transition-state theory on HSE06-D3(BJ)//r2SCAN+rVV10 gives the reaction [C2H3O2]* + Ru(dmbd)(CO)3 → [C2H3O2]Ru(dmbd)(CO)2* + CO (Ru(dmbd)(CO)3 = tricarbonyl(2,3-dimethylbutadiene)ruthenium) at a full inhibitor layer of acetic acid (bound by AcOH + OH* → C2H3O2* + H2O; 3.4 per nm²) on non-crystalline SiO$_2$ with 4.1 surface OH groups per square nanometer (surface cell area 1.45 nm², p = 10 Pa) (remark: not checked against measurements; an unconfirmed saddle; one patch of a glass that a learned potential made; the slab has a lower form; with estimated vibrations) a log10 of the net rate per site in s⁻¹ at 150 °C, ignoring competing reactions of -13.1, a log10 of the net rate per site in s⁻¹ at 250 °C, ignoring competing reactions of -10.7 and a log10 of the net rate per site in s⁻¹ at 350 °C, ignoring competing reactions of -9.0.
transition-state theory on rev-vdW-DF2//r2SCAN+rVV10 gives the reaction MoCl5 → MoCl4* + Cl* at a full inhibitor layer of butanal (bound by butanal → C4H7O* + ½ H2; 5.9 per nm²) on Mo(110) (clean surface) (surface cell area 1.54 nm², p = 10 Pa) (remark: not checked against measurements; each molecule is taken to wait as the bound ion; from a constrained structure, not a true saddle; other bonds change too; the adsorbed precursor is ionized, so this holds only at about one per cell; the inhibitors move aside, over an unknown barrier; the product can fall back, so it assumes a further step that takes 1 s; the rate leaves out the wait in a deeper state, so may be far too fast; the top may be a constrained point on the way into the layer; with estimated vibrations) a log10 of the net rate per site in s⁻¹ at 250 °C, ignoring competing reactions of -4.6, a log10 of the net rate per site in s⁻¹ at 400 °C, ignoring competing reactions of -6.7 and a log10 of the net rate per site in s⁻¹ at 550 °C, ignoring competing reactions of -8.1.